DFT results

When MgCp2 adsorbed on bare RuAl(110) (intact molecule, surface coverage 1.00 nm^-2) is calculated with r2SCAN+rVV10 (remark: partly dissociated, with a bond stretched by over 18%; at best metastable, as a reacted form is lower in r2SCAN+rVV10), the q_ads (Bader, net) is 0.23 e and the work function change upon adsorption is -1.03 eV.

We ran DD-RSH-CAM on the point defect P_Nb in ζ-Nb2O5 (remark: the carriers may be the host's own; a charge may not be stable) and found that its highest stable defect charge state is 4 e.

When vacancy-compensated Mg-doped Pca2₁ HfO2, Mg on 3.12% of cation sites and vacancies on 1.56% of O sites ((001) film, -3% biaxial strain, one Hf31MgO63 SQS, lowest-barrier unconstrained switching path found, 32 f.u.) is calculated with r2SCAN+rVV10 (remark: not checked against measurements; the path passes a structure below both polar states), the ferroelectric switching energy barrier is 27.5 meV per formula unit.

We ran r2SCAN on r2SCAN+rVV10 geometries on a C atom (in C2H5O; bonded to 2 H, O and C) of reacted SiMe3(OEt) (split into C3H9Si (on O) and C2H5O (on Mo)) on Mo(110) surface with a 1/2 ML (2×1) oxygen overlayer in threefold sites (areal coverage of 0.89 per square nanometer) (remark: other products may be lower) and found that its ground-state partial charge on C from Bader analysis is 0.40 e, its Bader atomic charge q(C) in the core-hole final state, hole charge counted is -0.66 e and its change in adsorbate Bader electron population from the ground state to the core-hole state (overestimates electron transfer) is 0.43.

When an isolated F⁰–Ga⁰ atom pair (lowest-energy electronic solution found, classical scattering integral over the repulsive part of the pair potential, energy as ECM) is calculated with scalar-relativistic CCSD(T) (remark: not checked against measurements), the momentum-transport cross section for collisions at 100 eV is 2.50 Å², the momentum-transport cross section for collisions at 300 eV is 1.46 Å², the momentum-transport cross section for collisions at 1000 eV is 0.688 Å² and the momentum-transport cross section for collisions at 3000 eV is 0.314 Å².

When an ordered alloy with Al on 1 of 4 Ga sites in GaAs (space group F-43m, No. 216) (neutral Ga3AlAs4 supercell, space group P-43m, (111)[11-2] shear, all other stress components relaxed) is calculated with DFT (PBEsol) (remark: not checked against measurements; another distortion may set in much earlier; earlier instabilities weren't tested), the theoretical shear strength at the first true-stress peak is 4.99 GPa, the engineering shear strain γm corresponding to the stress maximum is 28 % and the solute-induced relative change in the ideal shear strength (ISS) of the host is -1.1 %.

When the etch step (*Si)SiF3 + *Ge-F → *Si + *Ge + SiF4(g) (SiF4 leaving, with a neighbour's F; once the site has reacted with 2 F2; Ge in place of one of the site's Si neighbours) on Si(100)-(2×1):F with one F on each dimer atom (1.18 nm² surface cell) is calculated with transition-state theory on r2SCAN+rVV10 (remark: this method missed its lab check on barriers), the log10(k/s⁻¹) for barrier crossing at 25 °C is 0.2, the log10(k/s⁻¹) for barrier crossing at 250 °C is 5.8 and the log10(k/s⁻¹) for barrier crossing at 600 °C is 8.8.

We ran r2SCAN meta-GGA on an O atom (bonded to 2 In and 2 Zn; 3.18 Å from the defect) at an O vacancy (charge +2; the missing O was bonded to 1 Ga and 3 Zn; nearest metals Zn at 2.1 Å, Zn at 2.1 Å, Ga at 2.1 Å, Zn at 2.3 Å and Ga at 3.1 Å) in amorphous InGaZnO4 (remark: not checked against measurements; a learned potential made the glass; without the cell's charged background, about 0.2 eV higher per unit of positive charge; with the core hole its sign may differ) and found that its O 1s XPS binding energy shift (initial-state approximation) referenced to the mean of all O sites in the defect-free film is 0.61 eV and its O 1s BE shift (initial state only, same atom, defective minus pristine) is 0.04 eV.

We ran rev-vdW-DF2 on gaseous Mo(C5H15N2Si)(NtBu)2Br (C5H15N2Si has SMILES CN(C)[N-][Si](C)(C)C) (from the crystal with space group P21/c, 4 formula units per primitive cell, hypothetical packing copied from the W analogue, an ordered model of a disordered crystal) and found that its dipole moment μ is 4.04 D, its mean Mo–Br bond distance is 2.514 Å and its mean Mo–N bond distance is 1.942 Å.

When the decomposition of surface-bound NHNH to surface-bound NHN and hydrogen adatom on W(110) is calculated with r2SCAN+rVV10//rev-vdW-DF2 (remark: not checked against measurements), the ΔE of reaction with adsorbates at infinite separation is -0.61 eV.

We ran r2SCAN meta-GGA on the point defect Cl_i in AuAl (space group P21/m, No. 11) (β = 92°) (remark: not checked against measurements; a host atom left its site as it relaxed; may depend on the cell's size) and found that its formation energy relative to the most stable Cl site in the extreme Au-rich limit, where a native defect has zero formation energy is 1.39 eV, its formation energy relative to the most stable Cl site in the extreme Al-rich limit, where a native defect has zero formation energy is 2.36 eV and its relative formation energy of Cl (most stable site = 0) at chemical potentials midway between the two limits is 1.87 eV.

When Co on Si's site in 3C-SiC (space group F-43m) (in its lowest form at each charge) is calculated with r2SCAN meta-GGA (remark: the spin is unsure; not checked against measurements), the (0/-) CTL above the VBM is 1.42 eV, the pressure coefficient of the (0/-1) transition level relative to the valence band maximum is 16 meV/GPa and the pressure coefficient of the energy separation from the (0/-1) level up to the CBM is -19 meV/GPa.